Computed values

PBEsol gives the Ag atom at the [12̄10]-axis symmetric tilt grain boundary on the (101̄1) plane of hcp Ru (one solute atom per 0.66 nm²) (remark: only its sign in r2SCAN was checked against measurements) a change in ideal work of separation per segregant atom, Rice-Wang thermodynamic model, segregant remaining at its as-fractured site (negative if embrittling) of -1.38 eV. rev-vdW-DF2 on r2SCAN+rVV10 geometries predicts that the reaction Si-O + NH3 → Si-NH2 + H-O of one molecule with one Si-O bond in MgSiO₃ (amorphous) (at one 1.56 Å bond picked for a low transition state and for a low product, with the attacked Si bonded to 4 O, and the leaving O to 1 Si and 1 Mg at an angle of 135° to the bond) (remark: barely checked against measurements; a learned potential made the glass; other bonds change too; probably about 0.2 eV too low, to judge by coupled cluster on molecules; the search is unsure in glasses with a metal; includes the molecule's move from another atom, where it may react more easily; the attacked bond doesn't fully break; a higher saddle may lie on the way) has a ΔE‡ relative to the molecule's lowest minimum beside the bond of 1.54 eV.